Simulation summary

crystal & system & functional & shortest bond from adsorbate O to surface Rh [Å] & largest change in carbon-oxygen bond length on adsorption [Å] & largest change in silicon-oxygen bond length on adsorption [Å] \\
\hline
Si(OEt)4 adsorbed on bare Rh(111) & coverage 1.01 per nm², intact & r2SCAN+rVV10 & 2.34 & 0.026 & 0.012 \\